At the hybrid DFT (HSE06) level, Ti3Rh2Pt (P4/mmm) (on the lattice of Sc3Rh2Pt) shows a calculated energy band gap of 0.0 eV. According to hybrid DFT (HSE06), Y2ScGa6 (P6/mmm) has a calculated energy band gap of 0.0 eV.